We ran r²SCAN+D4 on monoclinic Ta2MoTe6 (C2/m, monoclinic) and found that its exfoliation energy without dispersion correction is 5.5 meV/Å².
When monoclinic Nb3Te4S2 (C2/m, monoclinic) is calculated with r²SCAN+rVV10, the exfoliation energy without dispersion correction is 6.1 meV/Å².
We ran r²SCAN+rVV10 on 2H-TaS2 (P63/mmc) and found that its exfoliation energy without dispersion correction is 4.3 meV/Å².
When monoclinic PtCr2O8 (C2/m, monoclinic) is calculated with r²SCAN+rVV10, the exfoliation energy without dispersion correction is 4.2 meV/Å².